rev-vdW-DF2 run on Ti in place of one Rh atom 0.5 Å below the Si-terminated MnP-type RhSi(011) surface, axes b < a < c finished: height h of Ti above the top atoms of the bare surface = -0.15 Å, displacement Δr of Ti from its nominal lattice site = 0.42 Å, shortest Ti–Si distance = 2.48 Å, shortest Ti–Rh distance = 2.72 Å, AIM atomic charge q_Ti = 1.20 e, max. host atom displacement = 0.19 Å
rev-vdW-DF2 run on Ti substituting for one Si atom at a depth of 1.9 Å in Si-terminated TaSi2(10-12) finished: height h of Ti above the top atoms of the bare surface = -2.03 Å, displacement Δr of Ti from its nominal lattice site = 0.20 Å, shortest Ti–Si distance = 2.62 Å, shortest Ti–Ta distance = 2.63 Å, AIM atomic charge q_Ti = 0.98 e, max. host atom displacement = 0.16 Å
rev-vdW-DF2 run on Ti_Mo in the first atomic plane of stepped Mo(321) finished: height h of Ti above the top atoms of the bare surface = 0.09 Å, displacement Δr of Ti from its nominal lattice site = 0.09 Å, shortest Ti–Mo distance = 2.62 Å, AIM atomic charge q_Ti = 0.79 e, max. host atom displacement = 0.03 Å
rev-vdW-DF2 run on Ti in place of one Ru atom 4.2 Å below the Ru(0001) surface finished: height h of Ti above the top atoms of the bare surface = -4.19 Å, displacement Δr of Ti from its nominal lattice site = 0.00 Å, shortest Ti–Ru distance = 2.67 Å, AIM atomic charge q_Ti = 1.27 e, max. host atom displacement = 0.03 Å
rev-vdW-DF2 run on substitutional Ti at a site 2.3 Å below the Pd(111) surface finished: height h of Ti above the top atoms of the bare surface = -2.18 Å, displacement Δr of Ti from its nominal lattice site = 0.09 Å, shortest Ti–Pd distance = 2.67 Å, AIM atomic charge q_Ti = 1.50 e, max. host atom displacement = 0.04 Å
rev-vdW-DF2 run on titanium substituting for a single nickel atom 3.8 Å beneath the nickel-terminated (100) surface of delta-Ni2Si, indexed with b < a < c finished: height h of Ti above the top atoms of the bare surface = -3.49 Å, displacement Δr of Ti from its nominal lattice site = 0.30 Å, shortest Ti–Si distance = 2.46 Å, shortest Ti–Ni distance = 2.51 Å, AIM atomic charge q_Ti = 1.19 e, max. host atom displacement = 0.47 Å
rev-vdW-DF2 run on Ti in place of one Rh atom in the top plane of the Rh(110) surface finished: height h of Ti above the top atoms of the bare surface = -0.03 Å, displacement Δr of Ti from its nominal lattice site = 0.03 Å, shortest Ti–Rh distance = 2.52 Å, AIM atomic charge q_Ti = 1.29 e, max. host atom displacement = 0.05 Å
rev-vdW-DF2 run on Ti in place of one Al atom 4.3 Å below the Al/Rh-terminated RhAl(110) surface finished: height h of Ti above the top atoms of the bare surface = -4.27 Å, displacement Δr of Ti from its nominal lattice site = 0.04 Å, shortest Ti–Rh distance = 2.54 Å, shortest Ti–Al distance = 3.00 Å, AIM atomic charge q_Ti = 1.39 e, max. host atom displacement = 0.06 Å
rev-vdW-DF2 run on Ti in place of one Cu atom 1.0 Å below the Al-terminated θ-CuAl2(001) surface finished: height h of Ti above the top atoms of the bare surface = -0.77 Å, displacement Δr of Ti from its nominal lattice site = 0.46 Å, shortest Ti–Al distance = 2.66 Å, shortest Ti–Cu distance = 2.68 Å, AIM atomic charge q_Ti = 0.69 e, max. host atom displacement = 0.99 Å
rev-vdW-DF2 run on substitutional Ti at the Ir site 0.8 Å below the Si-terminated IrSi(011) surface, indexed with b < a < c finished: height h of Ti above the top atoms of the bare surface = -0.77 Å, displacement Δr of Ti from its nominal lattice site = 0.23 Å, shortest Ti–Si distance = 2.52 Å, shortest Ti–Ir distance = 2.68 Å, AIM atomic charge q_Ti = 1.32 e, max. host atom displacement = 0.32 Å
rev-vdW-DF2 run on substitutional Ti on the Si site 2.6 Å beneath the Si/Ti-terminated (0001) surface of Ti5Si3 finished: height h of Ti above the top atoms of the bare surface = -2.53 Å, displacement Δr of Ti from its nominal lattice site = 0.18 Å, d(Ti–nearest Ti) = 2.62 Å, shortest Ti–Si distance = 2.74 Å, AIM atomic charge q_Ti = -0.15 e, max. host atom displacement = 0.21 Å
rev-vdW-DF2 run on Ti in place of one Si atom in the top plane of the Si/Ti-terminated C54-TiSi2(131) surface, crystal axes a, b, c in order of increasing length finished: height h of Ti above the top atoms of the bare surface = -0.13 Å, displacement Δr of Ti from its nominal lattice site = 0.14 Å, shortest Ti–Si distance = 2.55 Å, d(Ti–nearest Ti) = 2.56 Å, AIM atomic charge q_Ti = 0.61 e, max. host atom displacement = 0.15 Å
rev-vdW-DF2 run on Si-terminated Mo3Si(110) with one Si atom in the surface plane replaced by Ti finished: height h of Ti above the top atoms of the bare surface = 0.23 Å, displacement Δr of Ti from its nominal lattice site = 0.23 Å, shortest Ti–Mo distance = 2.66 Å, AIM atomic charge q_Ti = 0.78 e, max. host atom displacement = 0.09 Å
rev-vdW-DF2 run on substitutional Ti at a site 2.2 Å below the Ta(110) surface finished: height h of Ti above the top atoms of the bare surface = -2.22 Å, displacement Δr of Ti from its nominal lattice site = 0.02 Å, shortest Ti–Ta distance = 2.77 Å, AIM atomic charge q_Ti = 0.93 e, max. host atom displacement = 0.05 Å
rev-vdW-DF2 run on Ti in place of one Si atom 2.5 Å below the Si-terminated tetragonal WSi2(112) surface finished: height h of Ti above the top atoms of the bare surface = -2.46 Å, displacement Δr of Ti from its nominal lattice site = 0.09 Å, shortest Ti–Si distance = 2.61 Å, shortest Ti–W distance = 2.64 Å, AIM atomic charge q_Ti = 1.14 e, max. host atom displacement = 0.40 Å
rev-vdW-DF2 run on Ti in place of one Al atom in the top plane of the Al/Ir-terminated IrAl(110) surface finished: height h of Ti above the top atoms of the bare surface = -0.06 Å, displacement Δr of Ti from its nominal lattice site = 0.06 Å, shortest Ti–Ir distance = 2.64 Å, shortest Ti–Al distance = 2.98 Å, AIM atomic charge q_Ti = 1.40 e, max. host atom displacement = 0.09 Å
rev-vdW-DF2 run on substitutional Ti at a site 2.2 Å below the Ir(111) surface finished: height h of Ti above the top atoms of the bare surface = -2.11 Å, displacement Δr of Ti from its nominal lattice site = 0.07 Å, shortest Ti–Ir distance = 2.62 Å, AIM atomic charge q_Ti = 1.47 e, max. host atom displacement = 0.04 Å
rev-vdW-DF2 run on Ti in place of one W atom 4.4 Å below the W(110) surface finished: height h of Ti above the top atoms of the bare surface = -4.43 Å, displacement Δr of Ti from its nominal lattice site = 0.01 Å, shortest Ti–W distance = 2.74 Å, AIM atomic charge q_Ti = 1.10 e, max. host atom displacement = 0.02 Å